DFT results

crystal & space group & case & method & remark & result \\
\hline
adsorbate-free Si(100) with buckled Si-Si dimers in a p(2×2) arrangement & - & Si atom (bonded to 3 Cl and Si, and to Si of the surface) of intact adsorbed Si2Cl6, areal coverage of 0.85 per square nanometer & HSE06 ΔSCF on r²SCAN+rVV10 geometries & its lab check passed, but had no case like this; at best metastable, as a reacted form is lower & Si 2p3/2 BE (vs. E_vac of the adsorbate-free surface, one-point calibration to experiment) 106.91 eV; Si 2p3/2 relative binding energy (substrate line set to zero) 2.61 eV \\
BCl(OH2) → B(OH2) + Cl (gas phase) & - & - & ωB97M-V//ωB97X-D3(BJ) & not checked against measurements & bond dissociation energy (BDE) at 0 K 5.21 eV \\
CoSi2(111) without adsorbates, its outer trilayer consisting of one Co plane between two Si planes & - & surface Co atom (bonded to 6 Si, and to C and Al of the adsorbate; level with the adsorbate-free surface's top heavy atom) beside intact adsorbed AlEt3, areal coverage of 0.91 per square nanometer & PBEsol ΔSCF on r²SCAN+rVV10 geometries & its lab check passed, but had no case like this; at best metastable, as a reacted form is lower & Co 2p3/2 relative binding energy (substrate line set to zero) -0.09 eV \\
Pca2₁ HfO2 with 6.25% Y on cation sites, compensated by vacancies on 1.56% of O sites & - & no applied stress, one quasirandom Hf30Y2O63 supercell, single-domain homogeneous reversal by way of the T phase (P4_2/nmc) & PBEsol & not checked against measurements; the tetragonal structure is distorted & ΔE_sw (switching barrier) 62.0 meV per formula unit; reaction energy of polarization switching, E_final − E_initial, without dopant rearrangement 15.8 meV per formula unit \\
the gas-phase dissociative electron attachment e⁻ + GeMe2F → GeMe2 + F⁻ & - & - & CCSD(T)//ωB97X-D3(BJ) & not checked against measurements; a structure keeps a stray imaginary mode & thermochemical threshold E_th(0 K) 1.01 eV \\
a free-standing (001) film of 2 cation layers cut from polar orthorhombic (Pca21) Hf0.5Zr0.5O2 & - & polar axis c, Hf and Zr in alternate planes, in-plane lattice relaxed, with areas as cut, bare, faces named by its polarization as cut & LDA on r²SCAN+rVV10 geometries & not checked against measurements; the film left that phase as it relaxed, and what it became depends on the search & surface excess energy per unit area relative to the parent crystal, averaged over both sides 0.986 J m⁻²; ΔE vs. bulk monoclinic (P21/c) 857.3 meV per cation; vacuum-level shift on going from the negatively to the positively polarised face 0.00 eV \\
ClF3 adsorbate on a clean TiO2(101) substrate (anatase phase) & - & adsorbed as the whole molecule, 0.86 per square nanometre & HSE06-D3//r²SCAN+rVV10 & not checked against measurements; at best metastable, as a reacted form is lower in r2SCAN+rVV10 & E_ads (negative for stable adsorption) -0.79 eV \\
CaF2 & Fm-3m & P on Ca's site & G0W0 from r²SCAN + r²SCAN relaxation energies & an unsure finite-size correction; the host's gap may be too narrow; not converged with the cell's size; not checked against measurements & (+3/+1) level relative to the valence band maximum 5.19 eV \\
amorphous SiO2 with 4.1 OH per nm² & - & Hf atom (in Cl3Hf; bonded to 3 Cl, and to 2 O of the surface) of the adsorbed product of the step O-H* + HfCl4 → O-HfCl3* + HCl, coverage 0.69 per nm² & PBEsol ΔSCF on r²SCAN+rVV10 geometries & not checked against measurements; one small patch, and a learned potential made the glass; the surface is metastable, as it has a lower form; the product may have lower forms; less sure for a transition metal in a compound & hafnium 4f7/2 core-electron binding energy shift (ΔCEBE) from Hf bonded to 4 Cl in gaseous HfCl4 -1.10 eV \\
reaction CH3CHFCH3⁺(g) → CH3CHF⁺(g) + CH3(g) & - & parent molecule: 2-fluoropropane & ωB97M-V//ωB97X-D3(BJ) & not checked against measurements & fragmentation energy at 0 K 0.89 eV \\
wurtzite CoO(0001) with 5.7 bridging OH per nm² (a model of cobalt's native oxide) & - & reaction Ru(tmm)(CO)3 → C7H5O3Ru* + H* (by C-H scission; Ru(tmm)(CO)3 = tricarbonyl(trimethylenemethane)ruthenium) at a full inhibitor layer of acetic acid (bound by AcOH + OH* → C2H3O2* + H2O; 5.7 per nm²), 1.40 nm² cell, gas at 10 Pa & transition-state theory on r²SCAN+rVV10 & not checked against measurements; from a constrained structure, not a true saddle; with estimated vibrations & log10 of the prefactor of the reaction from the adsorbed state in s⁻¹ at 250 °C 12.9; log k (base 10, k in s⁻¹) for the surface reaction from the adsorbed state at 250 °C -15.1 \\
(110) ZnF2 & - & reaction Zn(py)2* + 2 F* → Zn vacancy + ZnF2(py)2(g) (py = pyridine) at a top Zn atom (originally bonded to 5 F), 1.65 nm² slab cell & ωB97M-V//r²SCAN+rVV10 & not checked against measurements; a state may be metastable & energy required for desorption of the etch product 4.13 eV \\
SiH⁻ formation from Si2H3 by gas-phase DEA with loss of neutral SiH2 & - & parent molecule: disilenyl radical & CCSD(T)//ωB97X-D3(BJ) & not checked against measurements & thermochemical threshold E_th(0 K) 1.12 eV \\
unsupported 8-cation-layer ZrO2 (100) slab cleaved from the tetragonal P42/nmc phase & - & indexing cell: 3.6 × 3.6 × 5.2 Å, supercell: 1×2, surfaces: bare & r²SCAN+rVV10 & not checked against measurements; it may have no barrier to the lower form; only metastable & effective coordination number (ECoN) of cation layer 1 from the higher-vacuum-level surface 5.5; effective coordination number (ECoN) of cation layer 2 from the higher-vacuum-level surface 6.3; effective coordination number (ECoN) of cation layer 3 from the higher-vacuum-level surface 7.0; effective coordination number (ECoN) of cation layer 4 from the higher-vacuum-level surface 6.6; effective coordination number (ECoN) of cation layer 5 from the higher-vacuum-level surface 6.8; effective coordination number (ECoN) of cation layer 6 from the higher-vacuum-level surface 6.4 \\
amorphous oxide with a metal composition of In:Ga:Zn = 1:4:1 & - & O atom (bonded to 2 In and 2 Ga; 3.34 Å from the defect) at interstitial H (charge -1; as H on metal; nearest metals In at 1.9 Å, In at 2.0 Å, Zn at 2.8 Å, In at 2.9 Å and Ga at 3.2 Å) & r2SCAN & not checked against measurements; a learned potential made the glass; usually not the lowest form at this charge; without the cell's charged background, about 0.2 eV higher per unit of positive charge; with the core hole its sign may differ & initial-state O 1s core-level binding energy shift relative to the O average in the defect-free film 0.24 eV; O 1s binding energy shift without final-state effects, relative to the same atom in the absence of the defect -0.33 eV \\
Si–N bond-breaking reaction of Si(OH)3-NH2 (a cluster representing silicon nitride) with F⁻ and NH4⁺ in water & - & associative reaction path, 1 M etchant as a preformed complex, 3 added explicit waters & PBE0-D3(BJ)/SMD//B3LYP-D4 & this method missed its lab check; ωB97M-V's Si-N barriers are far below those from measured etch rates & largest free energy barrier at 25 °C measured from the reactants or any preceding minimum 42.4 kJ mol⁻¹; log10 of the Eyring rate constant per bond (s⁻¹) at 25 °C and 1 M preassociated etchant 5.4 \\